PBE0-D3(BJ)//ωB97X-D3(BJ) gives the gas-phase dissociative electron attachment e⁻ + AsH(OiPr)2 → AsH(OiPr)⁻ + OiPr (remark: not checked against measurements) a thermodynamic threshold (T = 0 K) of 2.02 eV.
PBE0-D3(BJ)//ωB97X-D3(BJ) gives the gas-phase dissociative electron attachment e⁻ + Cu(nacnac)(CNMe) → Cu(CNMe)⁻ (as loosely held pieces) + nacnac (CNMe: methyl isocyanide, nacnac: N,N'-dimethyl-2,4-pentanediiminato) (remark: not checked against measurements) a thermodynamic threshold (T = 0 K) of 3.39 eV.
B2GP-PLYP-D3(BJ)//ωB97X-D3(BJ) predicts that the gas-phase dissociative electron attachment e⁻ + CrO2(OH)(OtBu) → CrO(OH)(OtBu)⁻ + O (remark: not checked against measurements; the double hybrid and the other functionals disagree) has a thermodynamic threshold (T = 0 K) of 4.69 eV.
ωB97M-V//ωB97X-D3(BJ) predicts that the gas-phase dissociative electron attachment e⁻ + CoCl2(thf) → CoCl2⁻ + THF (thf: tetrahydrofuran) (remark: not checked against measurements) has a thermodynamic threshold (T = 0 K) of -1.53 eV.
CCSD(T)//ωB97X-D3(BJ) predicts that the gas-phase ion-pair formation e⁻ + CrO2H(NMe2) → Cr(O)H(NMe2)⁺ + O⁻ + e⁻ (remark: not checked against measurements; some of this molecule's thresholds have a large triples correction) has a thermodynamic threshold (T = 0 K) of 12.65 eV.
ωB97M-V//ωB97X-D3(BJ) predicts that the gas-phase ion-pair formation e⁻ + Me2S → SMe⁺ (rearranged) + CH3⁻ + e⁻ (parent molecule: dimethyl sulfide) (remark: not checked against measurements) has a thermodynamic threshold (T = 0 K) of 10.92 eV.
r2SCAN-D4//ωB97X-D3(BJ) gives the gas-phase dissociative ionization e⁻ + InMe(SMe) → InMe + SMe⁺ (rearranged) + 2 e⁻ (remark: not checked against measurements) a thermodynamic threshold (T = 0 K) of 9.68 eV.
CCSD(T)//ωB97X-D3(BJ) gives the gas-phase dissociative electron attachment e⁻ + LaCl2(OtBu) → LaCl(OtBu)⁻ + Cl (remark: not checked against measurements) a thermodynamic threshold (T = 0 K) of 4.13 eV.
CCSD(T)//ωB97X-D3(BJ) gives the gas-phase ion-pair formation e⁻ + SiBr(NMe2) → SiBr⁻ + NMe2⁺ (rearranged) + e⁻ (remark: not checked against measurements) a thermodynamic threshold (T = 0 K) of 8.42 eV.
CCSD(T)//ωB97X-D3(BJ) gives the gas-phase ion-pair formation e⁻ + IrF(CO)3 → IrF(CO)2⁻ + CO⁺ + e⁻ (remark: not checked against measurements) a thermodynamic threshold (T = 0 K) of 13.47 eV.
CCSD(T)//ωB97X-D3(BJ) gives the gas-phase dissociative ionization e⁻ + Ni(allyl)2 → Ni(allyl) + allyl⁺ + 2 e⁻ (remark: not checked against measurements; some of this molecule's thresholds have a large triples correction) a thermodynamic threshold (T = 0 K) of 11.96 eV.
B2GP-PLYP-D3(BJ)//ωB97X-D3(BJ) predicts that the gas-phase dissociative ionization e⁻ + TePh2 → TePh⁺ + Ph + 2 e⁻ (remark: not checked against measurements) has a thermodynamic threshold (T = 0 K) of 10.67 eV.
r2SCAN-D4//ωB97X-D3(BJ) predicts that the gas-phase dissociative electron attachment e⁻ + Co(CO)2(NO)(thf) → Co(CO)(NO)(thf)⁻ (as loosely held pieces) + CO (thf: tetrahydrofuran) (remark: not checked against measurements) has a thermodynamic threshold (T = 0 K) of 0.89 eV.
r2SCAN-D4//ωB97X-D3(BJ) gives the gas-phase dissociative electron attachment e⁻ + TeH(NEt2) → Te(NEt2)⁻ + H (remark: not checked against measurements) a thermodynamic threshold (T = 0 K) of 0.81 eV.
ωB97M-V//ωB97X-D3(BJ) predicts that the gas-phase ion-pair formation e⁻ + NbCl4(OSiMe3) → NbCl4⁻ + OSiMe3⁺ (rearranged) + e⁻ (remark: not checked against measurements) has a thermodynamic threshold (T = 0 K) of 7.22 eV.
ωB97M-V//ωB97X-D3(BJ) predicts that the gas-phase dissociative electron attachment e⁻ + Ge(dmae)2 → Ge(dmae)⁻ (rearranged) + dmae (dmae: 2-dimethylaminoethoxo) (remark: not checked against measurements) has a thermodynamic threshold (T = 0 K) of 4.02 eV.